compound  system  functional  Ge-N WBO (bond to leaving group)  charge of the central Ge in Knizia's intrinsic atomic orbital scheme [e]  intrinsic atomic orbital (IAO) charge of the departing nitrogen [e]
the third intermediate in the aqueous cleavage of the Ge-N bond of GeF3-NH2 (a cluster model of the oxidised surface of a nitride of Ge) by HCl  3 further explicit waters, etchant at 1 mol/L, its parts already together, associative path; at this point: adduct  ωB97M-V/SMD//B3LYP-D4  0.50  1.67  -0.74